First-principles data

r2SCAN+D3(BJ)-ATM predicts that Se [P3121] (remark: doubtful: it relaxed to a cell whose proportions differ from the given one's by over 8%) has a hole mass (harmonic mean over directions) of 0.413 m_e, a shear modulus (Hill average) of 10.15 GPa, a Young's modulus (Hill average) of 25.71 GPa, an elastic constant C11 of 19.31 GPa and an elastic constant C12 of 7.31 GPa. Experiment gives Se (P3121) a hole mass of 1.4 m_e (trigonal, density-of-states), a shear modulus of 6.46 GPa (gray), a Young's modulus of 23.4 GPa (hexagonal, isotropic average from single-crystal elastic constants, ultrasonics), a C11 of 18.6 GPa (trigonal, single crystal, 298 K) and a C12 of 7.3 GPa (trigonal, single crystal, 298 K).
rev-vdW-DF2 gives SrSnO₂ [P2₁/m, monoclinic] a hole mass (harmonic mean over directions) of 3.147 m_e.
PBE+D3 predicts that Cd₄SSeTe₂ [Pm, monoclinic] (remark: doubtful) has a hole mass (harmonic mean over directions) of 0.130 m_e.
WC gives Sc₃Al₂InN₆ [P1̄, triclinic] (P1̄ atomic arrangement with 43% mixed pairs) a hole mass (harmonic mean over directions) of 0.488 m_e.
GGA-PBE predicts that Ca₂ScVO₆ [I4/m, tetragonal] (remark: doubtful) has a hole mass (harmonic mean over directions) of 2.239 m_e.
WC gives WMoS₂Se₂ [P3m1, trigonal] (at 0.5 gigapascals) a hole mass (harmonic mean over directions) of 0.767 m_e.
DFT-LDA predicts that SiGe₅N₈ [Pm, monoclinic] (+0.75% biaxial strain parallel to (010)) (remark: doubtful) has a hole mass (harmonic mean over directions) of 6.780 m_e.
DFT-LDA predicts that YSeH [P6̄m2, hexagonal] has a hole mass (harmonic mean over directions) of 0.198 m_e.